| Compound | Space group | Case | Theory | Mean distance between the dopant and its 9 nearest neighbours [Å] | Change in cell volume per atom [%] |
|---|---|---|---|---|---|
| Zn₂AgMg₅ | I4/mcm, no. 140 | substitutional cadmium impurity at the zinc site (Cd_Zn), 12.5% Cd | r²SCAN | 2.851 | 1.324 |
| Ag₂Mg₁₃ | P-1, no. 2 | substitutional cadmium impurity at the silver site (Cd_Ag), 1 in 6 | r²SCAN | 3.006 | 1.297 |